Calculated properties

Task: estimate the MACE-MPA-0 (machine-learned potential) result for NiCu in P6̄m2.
Answer: ΔE (vs. P4/mmm phase) -18.65 meV per atom

Task: estimate the rigid-ion Morse (force field) result for Sr₂ZrTiO₆ in Amm2.
Answer: ΔE (vs. P4/mmm phase) 0.00 meV per atom

Task: estimate the revPBE+D3(BJ) result for AgBiSe2 in I41/amd.
Answer: ΔE (vs. P4/mmm phase) -54.36 meV per atom

Q: What does PW91 give for BaPd₂As₂ in I4/mmm (initialized in the C2/m phase) (remark: doubtful: it includes the strain energy of another functional's geometry)?
A: The ΔE (vs. P4/mmm phase) is -12.89 meV per atom.